Crystal	Symmetry	System	experiment	Theory	Remark	Result
φ-In<sub>2</sub>Ag	I4/mcm	neutral In-on-Ag antisite defect, 24-atom supercell	-	r2SCAN meta-GGA	-	electronic DOS in a window of about ±0.4 eV centered on the Fermi energy 0.364 states/eV per atom
AlGa<sub>2</sub>P<sub>2</sub>As	Imm2	-	-	DFT (PBE)	doubtful: it includes the strain energy of another functional's geometry	enthalpy of formation -0.47 eV atom⁻¹
TaTiSi<sub>4</sub>	Amm2	(010) facet, film 5.3 angstroms in thickness	-	BLYP	-	work function 3.99 eV
In₃SSeTe	-	two-dimensional crystal	-	r2SCAN+D4	doubtful	ionization potential 6.04 eV
ZrO<sub>2</sub>	-	thin film exposing the (100) face, approximately 9 Å thick	-	HSE06 hybrid DFT	-	calculated electronic band gap 4.30 eV
KLaHf2O6	I-42m	neutral La-on-Hf antisite, 40-atom cell	-	DFT (PBEsol)	doubtful: the moment doesn't fit the electron count, so bands are partly filled on this k-mesh	total spin moment per cell 0.860 μ_B; highest spin magnetic moment among all atomic sites 0.080 μ_B
corundum-type In2O3	R-3c	(0001) surface, 9.7 Å film	In2O3 (Ia-3): electron affinity 4.5 eV	PBE+D3(BJ)	-	electron affinity (EA) 5.03 eV
Ir<sub>3</sub>Li	Imm2	(100) facet, film 6.7 angstroms in thickness	-	DFT (PBEsol)	-	specific surface energy 2.90 J m-2
In<sub>2</sub>BPSb<sub>2</sub>	P3m1	-	-	DFT (PBEsol)	doubtful: it includes the strain energy of another functional's geometry	enthalpy of formation 0.25 eV atom⁻¹
β-FeB	Pnma	(001) surface, 4.0 Å film	FeB (Pnma): work function 3.6 eV	DFT-LDA	-	work function 4.90 eV
VNb<sub>4</sub>TaN<sub>6</sub>	Amm2	-	-	DFT (PBEsol)	-	average volume per atom 10.1 A^3/atom
spinel Ga<sub>2</sub>MgO<sub>4</sub>	-	-	-	revPBE	-	calculated widest gap in the density of states around E<sub>F</sub> 3.455 eV; calculated ε(lowest unoccupied) − ε(highest occupied) 3.455 eV
hcp Ni	P63/mmc	(0001) surface, 16.1 Å film	-	DFT (PBEsol)	-	mean nearest-neighbour (NN) spacing 2.439 angstrom; z<sub>max</sub> − z<sub>min</sub> of the slab's atomic positions 14.01 angstrom; smallest interatomic separation 2.432 angstrom
zinc-blende SiGe	F-43m	(110) surface, 3.9 Å film, hydrogen-capped	-	DFT (PBE)	-	ionization potential 4.97 eV
CrSe<sub>2</sub>	-	2D sheet	-	DFT-LDA	-	work function 5.64 eV
AlGa<sub>2</sub>InP<sub>4</sub>	Amm2	neutral P-on-In antisite defect, 32-atom host supercell, chemical potentials taken from the elemental phases	-	PBEsol+D3(BJ)	doubtful: it includes the strain energy of another functional's geometry	E<sub>form</sub> 2.17 eV
CuIn<sub>2</sub>	Fm-3m	neutral vacancy on the In sublattice, 24-atom supercell	-	DFT (PBEsol)	-	electronic DOS in a window of about ±0.4 eV centered on the Fermi energy 0.370 states/eV per atom
TiIrSi2	-	(010) film, about 9 Å thick (on the ordered crystal's own axes), with Al for the outermost Si	-	DFT (PBEsol)	-	electronic DOS in a window of about ±0.2 eV centered on the Fermi energy 0.823 states/eV per atom
K2NaAu3Sb2	R-3m	-	-	DFT (PBEsol)	doubtful	harmonic average of the effective mass of holes over crystal directions 0.352 m_0
ZrP<sub>2</sub>	Pnma	(010) facet, film 7.0 angstroms in thickness	-	DFT (PBEsol)	-	electronic DOS in a window of about ±0.2 eV centered on the Fermi energy 0.285 states/eV per atom
ReWO<sub>6</sub>	P4/mmm	neutral H in an interstitial position, 32-atom host supercell, chemical potentials taken from the elemental phases	-	PET-OMAD-S (machine-learned potential)	-	E<sub>form</sub> 1.57 eV
HfTiCN	R3m	-	-	PET-MAD-S 1.6 (machine-learned potential)	-	average volume per atom 11.0 A^3/atom
Zn<sub>2</sub>Na<sub>2</sub>S<sub>3</sub>	P2<sub>1</sub>/c	-	-	DFT (PBEsol)	-	average volume per atom 21.0 A^3/atom
CuSr<sub>2</sub>AsO<sub>6</sub>	Fm-3m	neutral vacancy on the Cu sublattice, 40-atom supercell	-	DFT (PBE)	doubtful	electronic DOS in a window of about ±0.4 eV centered on the Fermi energy 0.656 states/eV per atom